First-principles data

Q: What does r2SCAN+rVV10 give for C14H16BrNO4 [#4]?
A: The energy above hull (E_hull) is 221 meV per atom, the energy of cohesion is 4.80 eV atom⁻¹ and the mass density is 1.65 g/cm³.